VW [Pm-3m], neutral B interstitial, 32-atom cell
functional: DFT (PBEsol)
average DOS within approximately ±0.4 eV of the Fermi level: 0.782 states/eV per atom

CaYPd4Al2 [P-6m2], La substituting for Y, 1 in 4
functional: AM05
average DOS within approximately ±0.4 eV of the Fermi level: 0.512 states/eV per atom